r²SCAN+rVV10 run on a-SiO2 slab with a surface OH concentration of 4.1 per nm², reaction O-H* + O-Al(NMe2)2* → (O)2Al(NMe2)* + HNMe2 (later ligand exchange; following O-H* + Al(NMe2)3 → O-Al(NMe2)2* + HNMe2; the grafted Al is bonded to one O and one OH of the surface), simulation box cross-sectional area: 1.45 nm2 (remark: one patch of a glass that a learned potential made) finished: highest occupied level of the slab (before the step, relative to vacuum) = -5.08 eV, lowest unoccupied level of the slab (before the step, relative to vacuum) = -1.53 eV, change in the cell's outward dipole (at the transition state, from the surface before the step) = 0.63 e Å